Calculated properties

PBE gives rhombohedral Tb-Pd-Al compound Tb₂PdAl₃ (No. 166) (remark: 4f moments left out) a total magnetic moment per atom of 0.00 μ_B/atom.
r2SCAN predicts that monoclinic erbium cobalt germanide Er₂CoGe₂ (No. 12) has a ρ of 9.37 g cm⁻³, an energy relative to the most stable decomposition products of 15 meV atom⁻¹ and a DOS at E_F of 0.48 per eV per atom.